Simulation summary

compound & symmetry & case & functional & remark & result \\
\hline
CHCHCHCH* → CHCHCH* + CH* on Al-terminated θ-CuAl2(001) & - & - & rev-vdW-DF2 & this method missed its lab check & activation barrier from the adsorbed reactant 1.09 eV \\
zinc-blende InP & F-43m & O on P's site next to O on P's site, in its lowest form at each charge & HSE06 hybrid DFT & - & change in formation energy at a hydrostatic volume change of -1.5% (charge 0) -235 meV; change in formation energy at a hydrostatic volume change of +1.5% (charge 0) 218 meV; change in formation energy at -2% biaxial strain in the (001) plane in the most favourable orientation (charge 0) -347 meV; change in formation energy at +2% biaxial strain in the (001) plane in the most favourable orientation (charge 0) 228 meV; change in formation energy at -1% strain under uniaxial stress along [110] in the most favourable orientation (charge 0) -125 meV; change in formation energy at +1% strain under uniaxial stress along [110] in the most favourable orientation (charge 0) -1 meV \\
InGaZnO4 in the amorphous phase & - & O atom (bonded to 2 In, 1 Ga and 1 Zn; 3.91 Å from the defect) at an O vacancy (charge +2; the missing O was bonded to 1 In and 2 Ga; nearest metals Ga at 1.9 Å, Ga at 2.2 Å, In at 2.3 Å, Zn at 2.8 Å and Zn at 2.9 Å) & LAK on r²SCAN geometries & such values missed their lab check; a learned potential made the glass & quadrupole coupling C_Q of ¹⁷O 4.64 MHz \\
the gas-phase dissociative ionization e⁻ + CrO2H2 → CrO2H + H⁺ + 2 e⁻ & - & - & ωB97M-V//ωB97X-D3(BJ) & not checked against measurements; unsure, as CCSD(T) disagrees; the double hybrid and the other functionals disagree & thermochemical threshold energy at 0 K 15.55 eV \\
gas-phase reaction Ag(nacnac) → Ag + nacnac & - & nacnac: N,N'-dimethyl-2,4-pentanediiminato & a collision-limit estimate on ωB97M-V//PBE0-D3(BJ) & not checked against measurements & log10 of an upper bound on the high-pressure rate constant in s⁻¹ (200 °C) -6.4; log10 of an upper bound on the high-pressure rate constant in s⁻¹ (300 °C) -2.2; log10 of an upper bound on the high-pressure rate constant in s⁻¹ (400 °C) 0.7 \\
amorphous oxide of In and Ga in the atomic ratio 1:1 & - & In atom (bonded to 6 O; to 5 O without the defect; 2.66 Å from the defect) at interstitial H (charge -1; as H on metal; nearest metals Ga at 1.7 Å, In at 2.0 Å, In at 2.7 Å, Ga at 3.0 Å and In at 3.6 Å) & r2SCAN meta-GGA & such values missed their lab check, which had only other elements; a learned potential made the glass; usually not the lowest form at this charge & quadrupole coupling C_Q of ¹¹⁵In -179 MHz; field-gradient asymmetry η 0.73 \\
isolated Mo adatom on Co(0001) whose top layer contains Pd at a fraction of 1/4 & - & - & transition-state theory on RPBE & not checked against measurements; functionals disagree on its spin; the added element's arrangement is assumed; the prefactor is assumed, and may be tenfold off & rate per path of exchange with a surface atom (25 °C) 3e-11 s⁻¹; rate per path of exchange with a surface atom (100 °C) 1.5e-06 s⁻¹; rate per path of exchange with a surface atom (250 °C) 0.36 s⁻¹; rate per path of exchange with a surface atom (400 °C) 340 s⁻¹ \\
Mo2N (dimolybdenum nitride) & I41/amd & vacancy-mediated Ta diffusion, on Mo's site, paired with a vacancy of Mo & optB86b-vdW on r²SCAN geometries & the same calculation in r2SCAN missed its lab check; the host's order may not be its lowest; the perfect host can distort, which makes this less sure; a lower path may be missing & activation energy of diffusion at a fixed vacancy concentration 2.59 eV \\
a free-standing (111) film of 4 cation layers cut from polar orthorhombic (Pca21) ZrO2 & - & polar axis c, with 4 H2O taken up on each face and 1 × (H⁺ taken off on the positive face and H⁺ added on the negative face) per 46 Å² cell & one-shot HSE06 on r²SCAN+rVV10 orbitals and geometries & not checked against measurements; some molecules are loosely bound and turn easily; sensitive to the arrangement of H; the k-mesh can miss a band edge & ionisation energy (polarization's positive face) 7.09 eV; ionisation energy (polarization's negative face) 6.30 eV; electron affinity (polarization's positive face) 1.35 eV; electron affinity (polarization's negative face) 0.56 eV; calculated band gap (counting any surface states) 5.74 eV \\
MoO2Cl2* → MoOCl2* + O* on Si-terminated tetragonal MoSi2(112) with 16.9 preadsorbed Si atoms/nm² & - & 1.24 nm² cell & r²SCAN+rVV10//rev-vdW-DF2 & the same calculation in rev-vdW-DF2 missed its lab check on clean surfaces' barriers; the layer has a lower arrangement that the search missed; the saddle has no imaginary mode on a rigid slab; the surface itself rearranges; counts from the reactant's rearranged layer; the top may be too high, as its layer is in a higher form than the reactant's; the clean surface was searched harder than the layer; the saddle is mainly another motion than the bond's breaking; further bonds break past the saddle & energy of the transition state less that on the clean surface, both relative to the gas 0.43 eV \\
hexagonal lanthanum oxide & P-3m1 & (H(i) + V(O)) complex, in its lowest form at each charge & HSE06 hybrid DFT & the spin is unsure; an unsure charge correction; not checked against measurements & pressure coefficient of the transition level's height above the valence band (-2/-3) 38 meV/GPa; pressure coefficient of the transition level's depth below the conduction band (-2/-3) -33 meV/GPa \\
MgCuAl2 & Cmcm & - & PBEsol + Boltzmann transport & the same calculation in r2SCAN missed its lab check & phonon-limited resistivity at 673 K (along a) 13.0 μΩ cm; phonon-limited resistivity at 673 K (along b) 20.5 μΩ cm; phonon-limited resistivity at 673 K (along c) 11.7 μΩ cm; phonon-limited resistivity at 673 K (averaged over directions) 14.2 μΩ cm \\
pre-reaction complex of the gas-phase ligand exchange CuCl + Zn(C2H5)2 → Cu(C2H5) + Zn(C2H5)Cl & - & singlet & PW6B95-D3(BJ)//ωB97X-D3(BJ) & not checked against measurements & enthalpy at 298 K relative to the separated reactants -131.2 kJ/mol \\
alpha-alumina & R-3c & Br(O), net spin 2 μB at charge +3 and 1 μB at charge +2 & DD-r²SCAN & one charge is never the lowest (negative U); the spin is unsure; such values missed their lab check & vertical emission energy if radiative (electron capture at charge +3) 6.74 eV; vertical photoionization energy (electron release from charge +2) 10.00 eV; vertical emission energy if radiative (hole capture at charge +2) 0.15 eV; vertical photoionization energy (hole release from charge +3) 3.41 eV \\
amorphous HfO2 with 6.7 OH/nm² & - & reaction MoO2Cl2 → MoO2Cl* + Cl* at a full inhibitor layer of aniline (bound by aniline + OH* → C6H6N* + H2O; 4.2 per nm²), 1.19 nm² cell & HSE06-D3(BJ)//r²SCAN+rVV10 & not checked against measurements; in the adsorbed product the ligand only bridges to the surface; one patch of a glass that a learned potential made & reaction energy (from the separated reactants to the adsorbed products) 0.22 eV \\
SiO2(101) (α-cristobalite, 4.9 single silanols/nm²) & - & band of the bend of OH bonded to Si (the lower in wavenumber of 2 such; one mode per cell) at the reacting site before the step O-H* + Hf(OMe)4 → O-Hf(OMe)3* + MeOH, 1.6 nm² cell & r²SCAN+rVV10 & such values missed their lab check in r2SCAN+rVV10 & harmonic wavenumber 903 cm-1; harmonic wavenumber with D in place of H 659 cm-1 \\